First-principles data

When CaCuLa2 (space group P4mm) is calculated with PET-MAD-S 1.6 (machine-learned potential), the elastic modulus C44 is 18.97 GPa, the ν (Hill average) is 0.297, the longitudinal acoustic velocity (polycrystalline average) is 2.972 km s⁻¹, the transverse wave speed c_T in a polycrystalline solid is 1.597 km s⁻¹ and the Debye temperature (elastic) is 170.6 K.
When BeMnO4Zn2 (space group I-42m) is calculated with SevenNet-l3i5 (machine-learned potential), the elastic modulus C44 is 75.65 GPa, the ν (Hill average) is 0.338, the longitudinal acoustic velocity (polycrystalline average) is 6.391 km s⁻¹, the transverse wave speed c_T in a polycrystalline solid is 3.158 km s⁻¹ and the Debye temperature (elastic) is 473.5 K.
We ran PET-MAD-S 1.6 (machine-learned potential) on RbSr2Ca3 (space group P4/mmm) and found that its elastic modulus C44 is 7.10 GPa, its ν (Hill average) is 0.222, its longitudinal acoustic velocity (polycrystalline average) is 3.056 km s⁻¹, its transverse wave speed c_T in a polycrystalline solid is 1.826 km s⁻¹ and its Debye temperature (elastic) is 160.4 K.
When CaGePt2Ti (space group I-4m2) is calculated with PET-OMat-S (machine-learned potential), the elastic modulus C44 is 31.65 GPa, the ν (Hill average) is 0.390, the longitudinal acoustic velocity (polycrystalline average) is 3.892 km s⁻¹, the transverse wave speed c_T in a polycrystalline solid is 1.654 km s⁻¹ and the Debye temperature (elastic) is 207.0 K.
When Cd3ZnSTe3 (space group R3m) is calculated with Stillinger-Weber (force field), the elastic modulus C44 is 20.59 GPa, the ν (Hill average) is 0.296, the longitudinal acoustic velocity (polycrystalline average) is 3.751 km s⁻¹, the transverse wave speed c_T in a polycrystalline solid is 2.019 km s⁻¹ and the Debye temperature (elastic) is 215.7 K.
When CaCu2Pt3 (space group P6/mmm) is calculated with DFT-PBEsol, the elastic modulus C44 is 62.45 GPa, the direction-averaged Drude plasma frequency is 4.034 eV, the in-plane Drude plasma frequency is 3.926 eV, the ω_p ∥ c is 4.240 eV, the ρ_0λ averaged over transport directions is 15.54 10⁻¹⁶ Ω m² and the resistivity–mean free path product in the basal plane is 15.80 10⁻¹⁶ Ω m².
We ran SevenNet-l3i5 (machine-learned potential) on HfPt4 (space group I4/m) and found that its elastic modulus C44 is 85.00 GPa, its ν (Hill average) is 0.359, its longitudinal acoustic velocity (polycrystalline average) is 3.955 km s⁻¹, its transverse wave speed c_T in a polycrystalline solid is 1.853 km s⁻¹ and its Debye temperature (elastic) is 244.8 K.
When PrTeF (space group P4/nmm) is calculated with SevenNet-l3i5 (machine-learned potential), the elastic modulus C44 is 36.40 GPa, the ν (Hill average) is 0.315, the longitudinal acoustic velocity (polycrystalline average) is 4.102 km s⁻¹, the transverse wave speed c_T in a polycrystalline solid is 2.131 km s⁻¹ and the Debye temperature (elastic) is 249.3 K.
We ran DFT-PBEsol on CuRuZn2 (space group Fm-3m) and found that its elastic modulus C44 is 103.8 GPa, its direction-averaged Drude plasma frequency is 5.039 eV, its ρ_0λ averaged over transport directions is 13.40 10⁻¹⁶ Ω m² and its ν (Hill average) is 0.355.
When BrIO2Y2 (space group P4mm) is calculated with MACE-MPA-0+D3(BJ) (machine-learned potential) (remark: doubtful: it relaxed to a cell whose proportions differ from the given one's by over 8%), the elastic modulus C44 is 31.76 GPa and the ν (Hill average) is 0.217.
When Au2La4O (space group I4/mmm) is calculated with MACE-MPA-0 (machine-learned potential), the elastic modulus C44 is 23.14 GPa, the ν (Hill average) is 0.346, the longitudinal acoustic velocity (polycrystalline average) is 3.493 km s⁻¹, the transverse wave speed c_T in a polycrystalline solid is 1.694 km s⁻¹ and the Debye temperature (elastic) is 188.5 K.
We ran PET-OMat-S (machine-learned potential) on HfNbCu (space group P4/nmm) and found that its elastic modulus C44 is 40.90 GPa, its ν (Hill average) is 0.343, its longitudinal acoustic velocity (polycrystalline average) is 4.277 km s⁻¹, its transverse wave speed c_T in a polycrystalline solid is 2.092 km s⁻¹ and its Debye temperature (elastic) is 270.1 K.